Computed values

At the r²SCAN level, F at the Σ11 (113)[1-10] STGB of Rh (fcc) (substituting for Rh, 1.19 solute atoms per nm²) shows a minimum F-Rh internuclear distance of 2.10 Å, a net atomic charge of the F solute from Bader analysis of -0.68 e and a change in grain boundary normal expansion with respect to the clean boundary of -0.01 Å.